Simulation summary

hexagonal Ti$_{4}$GaN$_{2}$ (10-11) surface (P6$_{3}$/mmc, no. 194) / r²SCAN / work function 3.76 eV
orthorhombic Ti$_{3}$PN (130) surface (Cmcm, no. 63) / r²SCAN / work function 3.78 eV
tetragonal Sc$_{5}$Te (001) surface (P4/mmm, no. 123) / r2SCAN+rVV10 / work function 3.86 eV
IrO2 (P42/mnm), (110) surface / r2SCAN+rVV10 / work function 6.04 eV